A (11-20) film of RuCu (about 8 Å thick, with Ir for the outermost Ru) was studied in PBEsol+DMFT, where its largest lasting moment of a d shell in the paramagnet equals 0.361 μB and its largest instantaneous moment of a d shell equals 1.594 μB. Sn_Ti in C15 TiCr2 (1 in 8) was studied in r2SCAN+SOC, where its substitution energy equals 0.61 eV. Within HSE12, tetragonal Cs3RbMg4P4 in I4mm, #107 (remark: doubtful: it includes the strain energy of another functional's geometry) is found to have an energy of mixing from CsMgP and RbMgP in the P4/nmm structure of 2.631 meV/atom. Within DFT-PBEsol, neutral v_Ge (site 2 of 3) in tetragonal La2PdCu3Ge4 in P-4m2, #115 (30-atom cell) is found to have a density of states within about 0.4 eV of the Fermi level of 0.469 states/eV per atom.